Calculated properties

formula & system & functional & remark & result \\
\hline
HfN/Hf$_{0.5}$Zr$_{0.5}$O$_2$/HfN capacitor (polar Pca2_1 (001) film, (110) electrodes, short-circuited) & 8 cation layers, ordered alloy, rock-salt HfN pseudomorphic to the film, abrupt, single domain, P = 0 for cubic fluorite, layers numbered from the interface the polarization points away from & r2SCAN+rVV10 & not checked against measurements; the electrode is strained by up to 5.1% & average Bader charge of the cations in cation plane 1 2.50 e; average Bader charge of the cations in cation plane 2 2.67 e; average Bader charge of the cations in cation plane 3 2.67 e; average Bader charge of the cations in cation plane 4 2.67 e; average Bader charge of the cations in cation plane 5 2.67 e; average Bader charge of the cations in cation plane 6 2.66 e \\
gas-phase protolysis Ni(tmeda)Cl2 + (CH3)2NNH2 → Ni(CH3N(CH3)NH)(tmeda)Cl + HCl & tmeda: tetramethylethylenediamine & ωB97M-V//ωB97X-D3(BJ) & this method missed its lab check on transition metals' reaction enthalpies; a ground state's spin is unsure & ΔH$_{rxn}$ at 298 K 129.3 kJ mol⁻¹; reaction free energy ΔG at 100 °C and 1 bar 141.2 kJ mol⁻¹; reaction free energy ΔG at 200 °C and 1 bar 144.9 kJ mol⁻¹; reaction free energy ΔG at 300 °C and 1 bar 148.5 kJ mol⁻¹; reaction free energy ΔG at 400 °C and 1 bar 152.1 kJ mol⁻¹ \\
amorphous indium gallium zinc oxide with an atomic ratio of In:Ga:Zn = 2:1:2 & In atom (bonded to 6 O; to 5 O without the defect; 2.63 Å from the defect) at interstitial H (charge +1; as a hydroxyl; nearest metals In at 2.6 Å, Zn at 2.7 Å, In at 2.7 Å, Ga at 2.7 Å and In at 3.0 Å) & r2SCAN & such values missed their lab check, which had only other elements; a learned potential made the glass & ¹¹⁵In quadrupolar coupling constant C_Q 286 MHz; quadrupole asymmetry parameter η 0.67 \\
amorphous In-Zn-O with In:Zn = 1:5 & O atom (bonded to 2 In and 2 Zn; 3.89 Å from the defect) at interstitial H (charge -1; as a hydroxyl; nearest metals Zn at 2.4 Å, Zn at 2.4 Å, In at 2.6 Å, Zn at 2.7 Å and In at 2.9 Å) & LAK on r2SCAN geometries & such values missed their lab check; a learned potential made the glass; it may ionize in a larger cell; metals trap two of the electrons, and in HSE06 such forms are almost never as stable as charge +1 & C_Q(¹⁷O) 4.51 MHz \\